Computed values

When AlB2-type ZrB2 (No. 191) (-3.6% isotropic strain within the (0001) plane) is calculated with PW91, the lowest zone-center optical phonon frequency (negative if imaginary) is 462.0 cm⁻¹.
When CsAgF2 (No. 123) is calculated with GGA-PBEsol, the electron band mass is 0.42 m₀.
We ran GGA-PBEsol on AlTaO4 (No. 65) and found that its electron band mass is 0.82 m₀.
When NbSiC2 (No. 186) (under 8 GPa pressure) is calculated with rVV10, the electronic density of states at the Fermi level N(EF) is 0.457 states/eV per atom.
When GeSi2O6 (No. 5) (+1% equibiaxial strain in (001), other strain components zero) is calculated with GGA-PBEsol, the computed electronic band gap is 4.64 eV.
We ran PW91 on MgPdF4 (Cmmm) (+1% biaxial strain in the (010) plane) and found that its volume is 13.1 Å^3/atom.
When an ultrathin sheet of AgPb4O4Cl (in-plane strain: +0.5%, biaxial) is calculated with GGA-PBE, the strain-induced change in total energy is 0.134 meV atom⁻¹ and the average in-plane stress σ2D (+ tensile, − compressive) is 0.192 N/m.
We ran GGA-PBE on MnFe2 (Fmmm) (+1.6% biaxial strain in the (010) plane, other dimensions held) and found that its DOS near EF (about ±0.2 eV) is 1.176 states/eV per atom, its average vF is 2.951 10⁵ m/s, its electron spin polarization in an energy window around EF is 49.30 %, its highest spin magnetic moment among all atomic sites is 2.222 μB and its avg. in-plane stress (+ = tension) is 7.253 GPa.
We ran PBE+D3(BJ) on 1T-VSe2 (using the PtSe2 cell parameters) (remark: without LO-TO splitting) and found that its highest-frequency Γ mode without LO–TO splitting is 236 cm⁻¹.
When ZnAlC (No. 216) is calculated with MACE-MPA-0 (machine-learned potential) (remark: without LO-TO splitting), the highest-frequency Γ mode without LO–TO splitting is 224 cm⁻¹.
When SnSi2O6 (No. 21) is calculated with GGA-PBE, the formation enthalpy is -2.29 eV/atom.
When TiSn3S7Se (No. 156) is calculated with rev-vdW-DF2, the volume is 22.6 Å^3/atom.
When HoFe2Sn2 (I4/mmm) is calculated with GGA-PBEsol, the a is 4.092 Å, the lattice constant c is 11.75 Å, the mass per unit volume is 8.678 g cm⁻³ and the ⟨dNN⟩ is 2.691 Å.
We ran GGA-PBEsol on HfZrTiN3 (No. 156) (+0.5% isotropic strain within the (0001) plane) and found that its DOS near EF (about ±0.2 eV) is 0.341 states/eV per atom, its strain-induced change in total energy is 0.727 meV atom⁻¹ and its avg. in-plane stress (+ = tension) is 2.341 GPa.
We ran SevenNet-l3i5 (machine-learned potential) on Mn3Fe3Sn2 (P-6m2) (+0.5% biaxial strain in the (0001) plane) and found that its strain-induced change in total energy is 0.566 meV atom⁻¹ and its avg. in-plane stress (+ = tension) is 1.296 GPa.
We ran DFT-LDA on WVSeTe3 (No. 156) (using the WMoSeTe3 cell parameters) and found that its magnetic moment per atom is 0.12 μB per atom.